First-principles data

Calculations on a Ga vacancy with added 3 H near the interface of Al2O3 on As-terminated In0.5Ga0.5As(001) (5.4 Å into the In0.5Ga0.5As from its upper (001) interface with Al2O3, arsenic-terminated (interface 1)) with r2SCAN (remark: one site in one model; the defect moves or rebonds away from this site; not checked against measurements) yield a binding energy (positive if bound) relative to 3 free H atoms (charge +2 before and after) of 7.49 eV, a binding energy (positive if bound) relative to 3 free H atoms (charge +1 before and after) of 7.22 eV, a binding energy (positive if bound) relative to 3 free H atoms (charge 0 before and after) of 8.47 eV, a binding energy (positive if bound) relative to 3 free H atoms (Fermi level at the VBM of In0.5Ga0.5As) of 7.90 eV, a binding energy (positive if bound) relative to 3 free H atoms (Fermi level at mid-gap of In0.5Ga0.5As) of 8.00 eV and a binding energy (positive if bound) relative to 3 free H atoms (Fermi level at the CBM of In0.5Ga0.5As) of 8.09 eV. With HSE06 ΔSCF on r2SCAN+rVV10 geometries, we obtain for a surface O atom (bonded to Ga and In; 2.8 Å below the adsorbate-free surface's top heavy atom) beside the adsorbed product of the step O-H* + O-AlMe(OiPr)* → (O)2Al(OiPr)* + CH4 (earlier: AlMe2(OiPr) monomer binds at O-H and loses Me as CH4) on amorphous InGaZnO4 surface with OH at an areal density of 6.9 nm⁻² (adsorbed at an areal density of 0.86/nm²) (remark: its lab check passed, but had no case like this; one small patch, and a learned potential made the glass; the surface is metastable, as it has a lower form; the product may have lower forms) a core-level O 1s binding energy (from the vacuum level of the adsorbate-free surface, calibrated to one measured line) of 534.22 eV and a core-level O 1s binding-energy shift (relative to the substrate's own line) of -0.31 eV.